Calculated properties

We ran PBEsol on TiS [P-6m2] and found that its density of states within about 0.2 eV of the Fermi level is 0.190 states/eV per atom and its mean Fermi velocity is 2.231 10⁵ m/s.
When BaZnGe [P6_3/mmc] is calculated with optB88-vdW, the density of states within about 0.2 eV of the Fermi level is 0.280 states/eV per atom.
When Rh2MnAl [P4/mmm] is calculated with HISS, the density of states within about 0.2 eV of the Fermi level is 0.194 states/eV per atom, the spin polarisation near the Fermi level is -18.44 % and the largest spin moment on one atom is 4.315 μB.
We ran PBEsol on Ti4GePN2 [P-6m2] and found that its density of states within about 0.2 eV of the Fermi level is 0.419 states/eV per atom, its shear modulus (Hill average) is 118.6 GPa, its Young's modulus (Hill average) is 295.5 GPa, its elastic constant C11 is 307.7 GPa, its elastic constant C12 is 118.5 GPa and its elastic constant C13 is 134.5 GPa.
When PdNi2AgSn2 [Cmmm] is calculated with HSE06, the density of states within about 0.2 eV of the Fermi level is 0.391 states/eV per atom, the shear modulus (Hill average) is 37.33 GPa, the Young's modulus (Hill average) is 100.9 GPa, the Poisson's ratio (Hill average) is 0.351, the longitudinal speed of sound in a polycrystal is 4.302 km/s and the transverse speed of sound in a polycrystal is 2.059 km/s.
We ran r²SCAN+D3(BJ) on Pt5Pd [Cmmm] (+3% shear, axes [001] and [100]) and found that its density of states within about 0.2 eV of the Fermi level is 1.649 states/eV per atom, its energy relative to the unstrained cell is 3.052 meV/atom and its shear stress is 2.290 GPa.
When Zr3Ti3Ge2As [P-62m] (+1% (0001) biaxial strain) is calculated with r²SCAN+D3(BJ), the density of states within about 0.2 eV of the Fermi level is 0.351 states/eV per atom, the energy relative to the unstrained cell is 2.250 meV/atom and the mean in-plane stress, positive in tension is 2.274 GPa.
We ran HSE06 on RhNiAl2 [Cm] and found that its density of states within about 0.2 eV of the Fermi level is 0.276 states/eV per atom and its mean Fermi velocity is 6.776 10⁵ m/s.
We ran r2SCAN on CaMgAu2Al [I-4m2] and found that its density of states within about 0.2 eV of the Fermi level is 0.468 states/eV per atom, its Drude plasma energy (mean over directions) is 5.974 eV, its Drude plasma energy (in the basal plane) is 6.258 eV, its Drude plasma energy (along c) is 5.362 eV, its resistivity times mean free path, ρλ (mean over directions) is 11.32 10⁻¹⁶ Ω m² and its resistivity times mean free path, ρλ (in the basal plane) is 9.959 10⁻¹⁶ Ω m².
We ran TPSS on bcc Sr and found that its density of states within about 0.2 eV of the Fermi level is 1.576 states/eV per atom and its mean Fermi velocity is 2.681 10⁵ m/s.
We ran LDA on V3Mo [Fm-3m] and found that its density of states within about 0.2 eV of the Fermi level is 1.343 states/eV per atom and its mean Fermi velocity is 4.413 10⁵ m/s.
When Cu2RhAl3 [Cmmm] is calculated with LDA, the density of states within about 0.2 eV of the Fermi level is 0.233 states/eV per atom.